## AlNaP2S6 [Fdd2, orthorhombic]
DFT (r2SCAN) results
electron effective mass: 0.88 m_e

## Br2ClCsCu2 [Cmcm, orthorhombic]
r²SCAN+rVV10 results
electron effective mass: 0.39 m_e